| compound | symmetry | method | Fröhlich coupling α of the more strongly coupled carrier, with r2SCAN's phonons |
|---|---|---|---|
| chalcopyrite CuGaTe2 | I-42d | r2SCAN's bands and phonons, by Fröhlich's formula | 0.2 |